Q: What does HSE06 give for As on Mg's site in MgZn7Se8 (F-43m) (an ordered alloy)?
A: The maximum stable charge state is 2 e and the q_min (lowest stable charge state) is -1 e.

Q: What does DD-RSH-CAM give for Bi on Ge's site in rutile GeO2 (P42/mnm) (remark: this method missed its lab check)?
A: The maximum stable charge state is 1 e and the q_min (lowest stable charge state) is -1 e.